Calculated properties

We ran rVV10 on CdSn2O2Br2 [C2/m] and found that its hole effective mass (harmonic mean over directions) is 1.115 m₀, its shear modulus (VRH average) is 13.44 GPa, its VRH Young's modulus is 35.13 GPa and its VRH Poisson's ratio is 0.307.
We ran r2SCAN meta-GGA on the Sb$_{\mathrm{Ti}}$ defect in D022 TiAl$_{3}$ (doped with 11.1% antimony) and found that its unit-cell edge length a is 3.880 angstrom, its length of lattice vector c is 8.508 angstrom, its average bond length at the dopant site (12 nearest neighbors) is 2.938 angstrom and its volume change per atom is 2.300 %.